SrB2HfO6 (space group R-3c), at the lattice parameters of BaB2HfO6
functional: hybrid DFT (HSE06)
calculated lowest direct band-gap energy E_dir: 6.720 eV

SrCaCdAsSb (space group Cmc2_1), uniaxial strain ε = +2% along [100]
functional: DFT (LDA)
calculated lowest direct band-gap energy E_dir: 0.440 eV

B2NP (space group Pmc2_1)
functional: hybrid DFT (HSE06)
remark: doubtful: it includes the strain energy of another functional's geometry
formation enthalpy: -0.42 eV atom⁻¹

Cd5HgSSe5 (space group R3)
functional: Stillinger-Weber (force field)
elastic stiffness coefficient c44: 28.04 GPa
polycrystalline Poisson's ratio ν (Hill average): 0.265
aggregate compressional wave velocity V_P: 3.965 km/s
transverse elastic wave velocity in the polycrystal: 2.242 km/s
elastic Debye temperature θ_D: 246.7 K

Al3NP2 (space group Imm2)
functional: Hartree-Fock
remark: doubtful
calculated band gap: 6.72 eV

ordered CdS0.5Te0.5 (space group Pmn2_1), at p = 1.5 GPa
functional: DFT (LDA)
min. optical phonon freq. at Γ (imag. as negative): 28.07 1/cm

Cu2ZnPbTe4 (space group I-42m)
functional: DFT-PBEsol
formation enthalpy: -0.12 eV atom⁻¹

BaAgAl2 (space group R-3m)
functional: r2SCAN-L
formation enthalpy: -0.24 eV atom⁻¹

ordered SnGe0.5Si0.5O3 (space group R3)
functional: vdW-DF-cx
remark: doubtful: it includes the strain energy of another functional's geometry
formation enthalpy: -1.87 eV atom⁻¹

GeBi4Te7 (space group P-3m1)
functional: optB86b-vdW
atomic volume: 33.3 Å3/atom

AuPSeS (space group P1)
functional: r2SCAN+D3(BJ)
nearest-neighbor distance averaged over Se atoms: 2.241 angstrom

TiNbMoN3 (space group Cm)
functional: DFT-PBEsol
electronic DOS in a window of about ±0.2 eV centered on the Fermi energy: 0.198 states/eV per atom
G_Hill: 230.8 GPa
aggregate Young's modulus Y (VRH): 563.8 GPa
direction-averaged Drude plasma frequency: 1.756 eV
bulk resistivity × MFP, directional mean: 45.10 10⁻¹⁶ Ω m²
polycrystalline Poisson's ratio ν (Hill average): 0.222

ordered MgP0.5Sb1.5 (space group Cmc2_1)
functional: hybrid DFT (HSE06)
calculated band gap: 0.67 eV

Mg7Se2Te5 (space group R3m), strained +5.4% in shear between [11-20] and [0001]
functional: DFT (r2SCAN)
calculated band gap: 2.43 eV

RbBaAs (space group P4/nmm)
functional: PET-OMat-S+D3(BJ) (machine-learned potential)
bulk modulus K: 18 GPa

YScO2H2 (space group P-4m2)
functional: vdW-DF2
remark: doubtful: it includes the strain energy of another functional's geometry
formation enthalpy: -2.50 eV atom⁻¹

SnPbSi2O8 (space group C2/m), at the lattice parameters of SnGeSi2O8
functional: DFT (r2SCAN)
average nearest-neighbor distance ⟨d_NN⟩: 1.783 angstrom
mean Pb-site bond distance (CN = 6): 2.057 angstrom

SrPtWO6 (space group P312)
functional: DFT-PBEsol
bulk modulus K: 100 GPa

ScInAlN3 (space group P3m1)
functional: OFR2
formation enthalpy: -1.08 eV atom⁻¹

La2PTe (space group P4/mmm)
functional: WC
electronic DOS in a window of about ±0.2 eV centered on the Fermi energy: 0.390 states/eV per atom
average band velocity magnitude at E_F: 6.667 10⁵ m/s

rutile VO2 (space group P42/mnm), +1% uniaxial strain along [110]
functional: DFT-PBEsol
min. optical phonon freq. at Γ (imag. as negative): -235.0 1/cm

Zr2PdAl3 (space group R-3m)
functional: MS1
remark: doubtful: it includes the strain energy of another functional's geometry
formation enthalpy: -0.76 eV atom⁻¹

Cu2SiSe3 (space group Imm2), at 1 GPa
functional: DFT-PBEsol
atomic volume: 20.1 Å3/atom

NaAlS2 (space group P-3m1)
functional: rSCAN
atomic volume: 17.9 Å3/atom

ordered Rb0.2K0.8F (space group C2/m)
functional: DFT (r2SCAN)
⟨ε_∞⟩: 1.960
mean long-wavelength refractive index: 1.400

ordered Ga0.75Al0.25P (space group R3m), uniaxial strain ε = -1.6% along [0001]
functional: DFT-PBEsol
atomic volume: 20.0 Å3/atom

niobium dioxide (space group Pa-3)
functional: MACE-MPA-0 (machine-learned potential)
formation enthalpy: -2.45 eV atom⁻¹
expt.: NbO2 (I41/a): formation enthalpy -795.7 kJ/mol (298 K)

MgZnS2 (space group Cm)
functional: DFT (r2SCAN)
static ε_r: 7.4

MgCd2Zn3Se6 (space group P3m1)
functional: hybrid DFT (HSE06)
atomic volume: 25.6 Å3/atom

BaAl2ZrO6 (space group P-3m1), on the lattice of PbAl2ZrO6
functional: DFT-PBEsol
calculated band gap: 2.00 eV

MgPb3Sn2Te6 (space group C2/m)
functional: optB86b-vdW
remark: doubtful: it includes the strain energy of another functional's geometry
formation enthalpy: -0.44 eV atom⁻¹

WVTe4 (space group P-6m2)
functional: r2SCAN+rVV10
max. atomic spin moment m_s: 1.249 μB